When an O atom (bonded to 3 Ga at 1.83 to 2.04 Å) in a-InGaZnO (In:Ga:Zn = 1:4:1) (defect-free, quenched sample 5) is calculated with r2SCAN (remark: such values missed their lab check; a learned potential made the glass), the ¹⁷O quadrupolar coupling constant C_Q is 4.25 MHz and the asymmetry parameter η of the electric field gradient tensor is 0.79.
When an O atom (bonded to 1 Ga and 2 Zn; 2.82 Å from the defect) at an O vacancy holding two H (charge 0; as two H on metals; the missing O was bonded to 2 Ga and 1 Zn; nearest metals Ga at 1.8 Å, Zn at 2.0 Å, Zn at 3.0 Å, Zn at 3.1 Å and Ga at 3.2 Å) in non-crystalline Ga-Zn oxide of metal composition Ga:Zn = 1:1 is calculated with HSE06 on r²SCAN geometries (remark: such values missed their lab check; a learned potential made the glass; includes a lasting rearrangement of the glass), the ¹⁷O quadrupolar coupling constant C_Q is 4.26 MHz.
We ran r2SCAN on an O atom (bonded to 4 Zn; 2.46 Å from the defect) at an O vacancy holding one H (charge -1; as H on metal; the missing O was bonded to 2 In and 2 Zn; nearest metals In at 1.4 Å, In at 2.3 Å, Zn at 2.4 Å, Zn at 3.1 Å and Zn at 3.1 Å) in a-InGaZnO (In:Ga:Zn = 2:1:3) (remark: such values missed their lab check; a learned potential made the glass; it may ionize in a larger cell; metals trap two of the electrons, and in HSE06 such forms are almost never as stable as charge +1) and found that its ¹⁷O quadrupolar coupling constant C_Q is 2.85 MHz and its asymmetry parameter η of the electric field gradient tensor is 0.23.
When an O atom (bonded to 4 Zn; 2.83 Å from the defect) at an O vacancy holding two H (charge 0; as two H on metals; the missing O was bonded to 2 In and 2 Zn; nearest metals Zn at 1.9 Å, In at 2.4 Å, Zn at 2.6 Å, In at 2.8 Å and Zn at 3.0 Å) in non-crystalline In-Zn oxide of metal composition In:Zn = 1:2 is calculated with HSE06 on r²SCAN geometries (remark: such values missed their lab check; a learned potential made the glass), the ¹⁷O quadrupolar coupling constant C_Q is -3.98 MHz.
We ran r2SCAN on an O atom (bonded to 2 Ga and 1 Zn at 1.78 to 2.01 Å) in non-crystalline Ga-Zn oxide of metal composition Ga:Zn = 5:1 (defect-free, quenched sample 4) (remark: such values missed their lab check; a learned potential made the glass) and found that its ¹⁷O quadrupolar coupling constant C_Q is 4.38 MHz and its asymmetry parameter η of the electric field gradient tensor is 0.72.
We ran r2SCAN on an O atom (bonded to 1 In and 3 Zn; 2.02 Å from the defect) at interstitial H (charge +1; as a hydroxyl; nearest metals Zn at 2.2 Å, Zn at 2.3 Å, Zn at 2.5 Å, Zn at 2.7 Å and Zn at 2.7 Å) in non-crystalline In-Zn oxide of metal composition In:Zn = 1:3 (remark: such values missed their lab check; a learned potential made the glass) and found that its ¹⁷O quadrupolar coupling constant C_Q is -2.12 MHz and its asymmetry parameter η of the electric field gradient tensor is 0.85.
When an O atom (bonded to 2 In and 1 Ga; 2.57 Å from the defect) at interstitial H (charge -1; as a hydroxyl; nearest metals In at 2.6 Å, In at 2.7 Å, In at 2.7 Å, In at 3.0 Å and In at 3.1 Å) in a-InGaZnO (In:Ga:Zn = 4:1:1) is calculated with LAK on r²SCAN geometries (remark: such values missed their lab check; a learned potential made the glass; it may ionize in a larger cell; metals trap two of the electrons, and in HSE06 such forms are almost never as stable as charge +1), the ¹⁷O quadrupolar coupling constant C_Q is 4.71 MHz.
We ran r2SCAN on an O atom (bonded to 1 In, 1 Ga and 1 Zn at 1.82 to 2.03 Å) in a-InGaZnO (In:Ga:Zn = 3:2:1) (defect-free, quenched sample 8) (remark: such values missed their lab check; a learned potential made the glass) and found that its ¹⁷O quadrupolar coupling constant C_Q is 4.20 MHz and its asymmetry parameter η of the electric field gradient tensor is 0.29.